Computed values

At the r2SCAN level, an O atom (bonded to 2 In and 2 Zn; 2.89 Å from the defect) at interstitial H (charge +1; as a hydroxyl; nearest metals In at 2.6 Å, In at 2.7 Å, Zn at 3.0 Å, Zn at 3.6 Å and Zn at 3.8 Å) in InGaZnO4 (amorphous, low density, 4.75 g/cm³) (remark: such values missed their lab check; a learned potential made the glass) shows a quadrupole coupling C_Q of ¹⁷O of 2.54 MHz and a field-gradient asymmetry η of 0.30.